Computed values

At the rev-vdW-DF2 level, the PtSe₂ (top)/GaSe (bottom) bilayer with antiparallel orientation and AbbA AcB stacking (sites lettered from the bottom, anions in capitals, strained to a common lattice) (remark: not checked against measurements; sensitive to the choice of valence shells) shows a stacking energy relative to AbbA BaC of 74.81 meV per unit cell and a spacing of the atomic planes bounding the van der Waals gap of 3.773 angstrom. At the DFT (LDA) level, an antiparallel HfS₂/GaS heterobilayer with AbbA CbA stacking (HfS₂ on top) (sites lettered from the bottom, anions in capitals, strained to a common lattice) (remark: not checked against measurements) shows a stacking energy relative to AbbA BaC of -20.59 meV per unit cell, a spacing of the atomic planes bounding the van der Waals gap of 2.846 angstrom, a ΔV (top vacuum − bottom vacuum) of -60.0 mV, a wavenumber of the rigid-layer shear mode of 19.3 cm⁻¹ and a layer-breathing mode (LBM) frequency for rigid layers of 33.2 cm⁻¹. At the optB86b-vdW level, an antiparallel PtS₂/GaS heterobilayer with AbbA CbA stacking (PtS₂ on top) (sites lettered from the bottom, anions in capitals, strained to a common lattice) (remark: not checked against measurements; sensitive to the choice of valence shells) shows a stacking energy relative to AbbA BaC of -8.59 meV per unit cell and a spacing of the atomic planes bounding the van der Waals gap of 2.932 angstrom.